Q: What does DFT-r2SCAN give for BiMgO(AsO4) (space group P-1)?
A: The number of 6s electrons per bismuth atom in filled states is 1.7, the occupied Bi 6s band center relative to the valence band maximum is -7.90 eV, the number of 6p electrons per bismuth atom in filled states is 1.4, the occupied Bi 6p band center relative to the valence band maximum is -3.27 eV, the number of 4s electrons per arsenic atom in filled states is 0.5 and the occupied As 4s band center relative to the valence band maximum is -8.40 eV.

Task: estimate the DFT-r2SCAN result for MgIr2Si2 (space group #139).
Answer: absorption cross section per unit volume of a small sphere in water from 400 to 700 nm 17 μm²/μm³ and absorption cross section per unit volume of a small sphere in water from 700 to 1350 nm 6.5 μm²/μm³

Q: What does DFT-r2SCAN give for Zr4CuGa (space group #124)?
A: The site-resolved magnetic moment (Zr) is 0.09 Bohr magnetons and the site-resolved magnetic moment (Cu) is 0.05 Bohr magnetons.

Task: estimate the DFT-r2SCAN result for antiferroelectric lead magnesium tungstate.
Answer: EFG Vzz (W) 13.7 ×10²¹ V/m² and asymmetry parameter η of the W EFG tensor 0.57

Q: What does DFT-r2SCAN give for Sr2YIrO6 (space group Fm-3m)?
A: The frequency of the uppermost O NQR line is 1.05 MHz.

Q: What does r2SCAN+U give for BaMn3(P2O7)2 (space group #14)?
A: The mh* (∥ c) is 5.4 mₑ and the effective hole mass parallel to b is 9.2 mₑ.

Q: What does DFT-r2SCAN give for CoAl3 (space group #12)?
A: The imaginary part of the dielectric constant due to interband transitions at 0.5 eV is 33, the imaginary part of the dielectric constant due to interband transitions at 0.75 eV is 25, the imaginary part of the dielectric constant due to interband transitions at 1 eV is 20, the imaginary part of the dielectric constant due to interband transitions at 1.25 eV is 16, the imaginary part of the dielectric constant due to interband transitions at 1.5 eV is 14 and the imaginary part of the dielectric constant due to interband transitions at 2 eV is 20.

Task: estimate the r2SCAN+rVV10 result for the 121Sb Mössbauer effect in Sr5Ge2Sb2 (space group #64).
Answer: δ(Sb) relative to InSb 1.33 mm/s, Sb quadrupole coupling constant 1.00 mm/s, EFG Vzz (Sb) 2.29 ×10²¹ V/m² and asymmetry parameter η of the Sb EFG tensor 0.98